Calculated properties

| Formula | Symmetry | Case | Method | Remark | Substitution energy [eV] |
|---|---|---|---|---|---|
| L10 NiCu | P4/mmm | Pd substituting for Ni, 1 in 16 | SevenNet-l3i5 (machine-learned potential) | - | -0.41 |
| IrB | Cmcm | Mn-for-Ir substitution, 1 out of 16 | PET-OMat-S (machine-learned potential) | - | 0.78 |
| Mn3N2 | P4/mmm | O-for-N substitution, 1 out of 16 | DFT-r2SCAN | - | -1.96 |
| AgZn2GaSe4 | Pm | P-for-Se substitution (next to 1 Ga and 3 Zn), 1 out of 16 | mBEEF | doubtful: it includes the strain energy of another functional's geometry | 1.04 |